| Formula | Case | Functional | Remark | Adsorption energy of the intact molecule, negative when bound [eV] |
|---|---|---|---|---|
| a-Si3N4 with 4.3 NH2/nm² and 4.3 NH/nm² | (cyclopentadienyl)tris(dimethylamido)hafnium adsorbed on a full inhibitor layer of benzotriazole (bound by benzotriazole + NH2* → C6H4N3* + NH3; 3.4 per nm²), less one molecule per cell,, 1.16 nm² cell | ωB97M-V//r2SCAN+rVV10 | not checked against measurements; one patch of a glass that a learned potential made; the slab has a lower form | -1.21 |